Simulation summary

Mo substituting for Al near the interface of amorphous Al2O3 on single-layer MoS2, a-Al2O3 side, 2.9 Å from interface 1, site with 4 O nearest neighbors / HSE06+D3(BJ) (remark: one site in one model; shallow levels aren't counted) / stable charge with the Fermi level at the VBM of monolayer MoS2 2 e / stable charge with the Fermi level at the CBM of monolayer MoS2 1 e
interstitial H near the interface of amorphous SiO2 on monolayer MoS2, 0.4 Å into the monolayer MoS2 from interface 1, bonded to 1 O at charge +1, bonded to 1 H at charge -1 / TASK (remark: one site in one model; shallow levels aren't counted; includes a wider rearrangement of the stack; the defect moves or rebonds away from this site; its depth differs with its charge) / stable charge with the Fermi level at the VBM of monolayer MoS2 1 e / stable charge with the Fermi level at the CBM of monolayer MoS2 -1 e
near-interface V_S–H defect in an a-HfO2/ML MoS2 stack, z = 1.5 Å into the MoS2 monolayer, with z = 0 at interface 1 / HSE06+D3(BJ) (remark: one site in one model; shallow levels aren't counted; the passivant doesn't stay bonded at the defect; its depth differs with its charge; a broken-symmetry spin state) / stable charge with the Fermi level at the VBM of monolayer MoS2 1 e / stable charge with the Fermi level at the CBM of monolayer MoS2 -1 e
F-decorated V_N near the interface of h-BN on 1L MoS2, 1.8 Å into the h-BN from interface 1 / HSE06+D3(BJ) (remark: one site in one model; shallow levels aren't counted; includes a wider rearrangement of the stack; its depth differs with its charge) / stable charge with the Fermi level at the VBM of monolayer MoS2 2 e / stable charge with the Fermi level at the CBM of monolayer MoS2 0.00 e